Calculated properties

Calculations on Rb2HfIBr5 (I4mm) (+0.75% shear strain between [110] and [001]) with vdW-DF3-opt1 yield a theoretical band gap E_g of 2.6 eV.
With rVV10, we obtain for Si2STeSe2 (Cm) a theoretical band gap E_g of 1.0 eV.
Calculations on Sr2CaGaN3 (P4/mmm) with HSE06 yield a theoretical band gap E_g of 0.4 eV.
With r²SCAN0, we obtain for Ga2AlTe3 (C2/m) ([010] axis strained uniaxially by +1.2%) a theoretical band gap E_g of 2.6 eV.